Computed values

At the DFT-r2SCAN level, a neutral O interstitial defect in SrAl2S4 (Cccm, No. 66) (28-atom cell, from the pure elements) shows a defect formation energy of -0.99 eV. According to SevenNet-l3i5 (machine-learned potential), Al2Si2SO5 (Cm, No. 8) has an atomic volume of 12.2 Å³ per atom. According to DFT-PBEsol, NbVNi6 (P-6m2) has an average DOS within approximately ±0.4 eV of the Fermi level of 0.781 states/eV per atom, a VRH shear modulus G of 103.3 GPa, a Young's modulus (Voigt–Reuss–Hill average) of 270.7 GPa, a highest phonon frequency at q = 0 for the cell used in the calculation of 289.1 cm-1, an alloy formation enthalpy from the P63/mmc parent compounds VNi3 and NbNi3 of 14.71 meV per atom and a Poisson's ratio from the Hill-averaged bulk and shear moduli of 0.309. At the DFT-r2SCAN level, Ni substituting for S in SO3 (P21/c) (1 in 8) shows a net magnetic moment of the simulation cell (spin only) of 2 μB and a largest local spin magnetic moment μ_spin of 0.658 μB. At the DFT-r2SCAN level, Ca2AuGa (P4/mmm, No. 123) shows a minimum optical phonon frequency ω_min at the Γ point (imaginary modes negative) of 74.52 cm-1. According to DFT-HSE06, MgCdZn2Te4(11-20) surface (P3m1, No. 156) (6.6 Å film) has a surface energy σ of 0.25 J/m^2. According to HISS, the (010) face of lithium azide (LiN3) (9.9 Å film) has an ionization potential of 7.12 eV. According to r2SCAN0, a neutral Mg vacancy defect (site 1 of 2) in Mg2Cd3ZnSe6 (Cm, No. 8) (36-atom cell) (remark: doubtful) has a net magnetic moment of the simulation cell (spin only) of 2 μB. According to DFT-r2SCAN, HfAsP(100) surface (P4/nmm, No. 129) (3.6 Å film) has an ionization potential of 5.19 eV. According to DFT-HSE06, Ge8Si5C3 (Cm, No. 8) has an average DOS within approximately ±0.4 eV of the Fermi level of 0.055 states/eV per atom. At the GW (G₀W₀@r2SCAN) level, HfTiS4 (P21, No. 4) shows a calculated direct band gap of 1.554 eV. At the rev-vdW-DF2 level, a sheet of Sb3AsS6 (Pmc21) (1 layer) (remark: doubtful: it includes the strain energy of another functional's geometry) shows a formation energy of -0.20 eV atom⁻¹. At the DFT-r2SCAN level, MoRh3Zn2 (P4/mmm) shows a calculated E_gap of 0.00 eV. According to DFT-r2SCAN, Ru2Co3Ni9Zn2 (Fmm2, No. 42) has a net magnetization of 0.77 μB/atom. At the DFT-HSE06 level, MnRhP(001) surface (Pnma, No. 62) (14.0 Å film) shows an average DOS within approximately ±0.2 eV of the Fermi level of 0.261 states/eV per atom, a spin polarisation in the vicinity of the Fermi level of -6.45 % and a largest local spin magnetic moment μ_spin of 4.075 μB. According to DFT-HSE06, a neutral As-on-Cr antisite defect in CrAsTe (P213, No. 198) (24-atom cell) has a calculated maximum gap around the Fermi energy of 0.303 eV, a calculated energy gap between occupied and unoccupied states of 0.303 eV, a net magnetic moment of the simulation cell (spin only) of 21 μB and a largest local spin magnetic moment μ_spin of 3.266 μB. At the HISS level, a neutral He interstitial defect in Ba5Ag3 (Fmmm, No. 69) (32-atom cell) shows an average DOS within approximately ±0.4 eV of the Fermi level of 0.770 states/eV per atom. According to WC, CaMgGe(001) surface (Pnma, No. 62) (16.6 Å film) (remark: doubtful: it includes the strain energy of another functional's geometry) has a surface energy σ of 0.89 J/m^2. At the DFT-PBEsol level, Pt2Pd3Cu(101) surface (P4/mmm, No. 123) (10.7 Å film) shows an average DOS within approximately ±0.2 eV of the Fermi level of 1.562 states/eV per atom. According to BEEF-vdW, Sc2Hf2CoIrCu2 (P-4m2, No. 115) has an average DOS within approximately ±0.4 eV of the Fermi level of 0.741 states/eV per atom. At the DFT-r2SCAN level, the (11-20) surface of GaAlAs2 (P-3m1) (9.4 Å film) (remark: doubtful: the cell's symmetry or starting geometry may have kept it from a lower structure) shows an average DOS within approximately ±0.2 eV of the Fermi level of 0.324 states/eV per atom. As measured, Co0.5Ni0.5 (alloy, fcc, Fm-3m) has a saturation moment per atom of 1.173 μB (298 K). According to DFT (LDA), L10 CoNi has a net magnetization of 1.12 μB/atom. At the HSE06+D3(BJ) level, a two-dimensional structure of AcSbOSe2 (P4/nmm, No. 129) (1 layer) shows a calculated E_gap of 0.40 eV. At the DFT-PBEsol level, BaSrCa2Sb2O (I4mm, No. 107) shows a harmonic mean of the directional hole effective masses of 0.188 m_0, a VRH shear modulus G of 29.38 GPa, a Young's modulus (Voigt–Reuss–Hill average) of 72.32 GPa, a second-order elastic constant C11 of 90.44 GPa and a second-order elastic constant C12 of 32.78 GPa.